Computed values

DFT (LDA) gives RhIr3Ti4Sb4 (space group No. 215) (remark: doubtful: it includes the strain energy of another functional's geometry) a TiRhSb–TiIrSb mixing energy (F-43m endmembers as reference) of -1.781 meV per atom.